DFT results

- GaAl3P4 (space group P-43m), Cr on Al's site, an ordered alloy: DD-RSH-CAM Cr–P nearest-neighbour bond length for charge +1 2.37 angstrom, off-centre displacement of the Cr atom at charge +1 0.02 angstrom, Cr–P nearest-neighbour bond length for charge 0 2.40 angstrom, off-centre displacement of the Cr atom at charge 0 0.11 angstrom, Cr–P nearest-neighbour bond length for charge -1 2.45 angstrom, off-centre displacement of the Cr atom at charge -1 0.01 angstrom